DFT results

At the r2SCAN meta-GGA level, a neutral phosphorus-site vacancy (V_P) (site 2 of 4) in BiCu4P10 (space group R3m, no. 160) (30-atom supercell) shows a density of states within about 0.4 eV of the Fermi energy of 0.209 states/eV per atom.

According to HLE17, AlCoY3S7 (space group P63, no. 173) has a maximum spin magnetic moment on a single atom of 1.095 Bohr magnetons.

At the r²SCAN+rVV10 level, Zn8CS7 (space group P63mc, no. 186) (distant pair) (remark: doubtful: it includes the strain energy of another functional's geometry) shows a binding energy E_b of the defect pair (negative for attraction) of -0.102 eV.

At the HSE06 hybrid DFT level, the BiY2SbO8(010) surface (space group Cmmm, no. 65) (3.6 Å thick film) shows a theoretical minimum direct band gap of 2.001 eV.

According to r²SCAN+rVV10, copper substituting for cobalt (Cu_Co) in CoRuV6 (space group Pm-3, no. 200) (substituted fraction x = 1/4) has a ΔE_sub of 0.64 eV.

According to r2SCAN meta-GGA, the PtO2(001) surface (space group Pa-3, no. 205) (12.3 Å thick film) has an ionisation energy of 6.64 eV.

At the HSE06 hybrid DFT level, the PdTa(110) surface (space group P4/nmm, no. 129) (9.3 Å thick film) shows a theoretical energy gap of 0.00 eV.

According to r2SCAN meta-GGA, zirconium substituting for hafnium (Zr_Hf) (next to 2 Au, 6 Hf and 5 Zn) in Zn3AuHf4 (space group Pmm2, no. 25) (substituted fraction x = 1/16) has a ΔE_sub of -0.12 eV.

At the mBEEF level, a neutral Pt vacancy (site 2 of 4) in Pt4SSe2Te5 (space group P3m1) (36-atom cell, from the pure elements) (remark: doubtful: it includes the strain energy of another functional's geometry) shows a formation enthalpy of 1.89 eV.

According to r²SCAN+D3(BJ), PtSnHfS6 (space group Cm, no. 8) has a formation energy from the elements of -0.96 eV per atom.

At the SevenNet-0 (machine-learned potential) level, neutral hafnium on the vanadium site (Hf_V) (site 2 of 2) in V3HfC4 (space group R-3m, no. 166) (supercell size: 32 atoms, reference: pure elements) shows a formation enthalpy of -0.41 eV.

At the r2SCAN meta-GGA level, iron substituting for cobalt (Fe_Co) in CoMo3 (space group Pm-3n, no. 223) (substituted fraction x = 1/8) (remark: doubtful: it includes the strain energy of another functional's geometry) shows a ΔE_sub of -0.02 eV.

At the DFT (PBEsol) level, LaN2 (space group C2/c, no. 15) shows a theoretical energy gap of 0.00 eV.

According to r2SCAN meta-GGA, the AuPdSrAs2(100) surface (space group P4/nmm, no. 129) (8.9 Å thick film) has a specific surface energy of 0.73 J m-2.

At the PET-MAD-S 1.6 (machine-learned potential) level, neutral selenium on the silicon site (Se_Si) in Ba2SiSe5 (space group Cm, no. 8) (supercell size: 32 atoms, reference: pure elements) (remark: doubtful: the cell, or its vacuum, may be too small for this result) shows a formation enthalpy of 2.52 eV.

At the r2SCAN meta-GGA level, the Ba4P2O(110) surface (space group Cmce, no. 64) (16.2 Å thick film) shows a CBM depth below vacuum of 1.28 eV.